Within GGA-PBEsol, TiZrHfGeO8 [I-4, tetragonal] is found to have a hole effective mass (harmonic mean over directions) of 1.998 m₀.

Within GGA-PBE, Cs4TeSe5 [Cm, monoclinic] is found to have a hole effective mass (harmonic mean over directions) of 2.274 m₀ and an alloy formation enthalpy from the Cc parent compounds Cs2Te3 and Cs2Se3 of -22.29 meV per atom.

Within LDA, an ultrathin sheet of InSbSeTe2 [R3m, rhombohedral] (1-layer) is found to have a hole effective mass (harmonic mean over directions) of 0.238 m₀.

Within PBE+D3(BJ), Sb7AsS12 [Pm, monoclinic] (remark: doubtful) is found to have a hole effective mass (harmonic mean over directions) of 0.744 m₀.

An ultrathin sheet of arsenic selenide (As2Se3) [P21/c, monoclinic] (3-layer-thick film) was studied in PBE+D3(BJ), where its hole effective mass (harmonic mean over directions) equals 0.364 m₀.

ZnMgSe2 [R3m, rhombohedral] was studied in GGA-PBEsol, where its hole effective mass (harmonic mean over directions) equals 0.302 m₀.

NbTaAl2O8 [Cm, monoclinic] was studied in GGA-PBE, where its hole effective mass (harmonic mean over directions) equals 2.872 m₀ and its alloy formation enthalpy from the C2/m parent compounds AlTaO4 and AlNbO4 equals 0.115 meV per atom.

delafossite AgInO2 [R-3m] was studied in GGA-PBEsol (remark: doubtful: the gap is so narrow that the bands may be inverted), where its hole effective mass (harmonic mean over directions) equals 0.809 m₀.

InGaSe2 [P-3m1] was studied in LDA (remark: doubtful: the gap is so narrow that the bands may be inverted), where its hole effective mass (harmonic mean over directions) equals 0.077 m₀.

Within GGA-PBEsol, Zn4Mg4Te5Se3 [Pm, monoclinic] is found to have a hole effective mass (harmonic mean over directions) of 0.355 m₀.

SnHfS4 [P21, monoclinic] was studied in RPBE, where its hole effective mass (harmonic mean over directions) equals 1.232 m₀.

Within r²SCAN, InGa3Al2P6 [P1] is found to have a hole effective mass (harmonic mean over directions) of 0.273 m₀ and an alloy formation enthalpy from the Imm2 parent compounds Ga2AlP3 and In2AlP3 of 8.348 meV per atom.

Al4As3P [P-43m, cubic] was studied in RPBE, where its hole effective mass (harmonic mean over directions) equals 0.257 m₀ and its alloy formation enthalpy from the F-43m parent compounds AlAs and AlP equals 5.982 meV per atom.

An ultrathin sheet of MoWO6 [Pmn21, orthorhombic] (1-layer) was studied in r²SCAN+rVV10, where its hole effective mass (harmonic mean over directions) equals 1.152 m₀.

Within GGA-PBEsol, Al2Ag2SeS3 [C2, monoclinic] is found to have a hole effective mass (harmonic mean over directions) of 0.544 m₀ and an alloy formation enthalpy from the I-42d parent compounds AgAlSe2 and AgAlS2 of 3.235 meV per atom.

CdZn3Mg2O6 [Cm, monoclinic] was studied in LDA, where its hole effective mass (harmonic mean over directions) equals 0.691 m₀ and its alloy formation enthalpy from the Cm parent compounds MgZn2O3 and MgCd2O3 equals 7.210 meV per atom.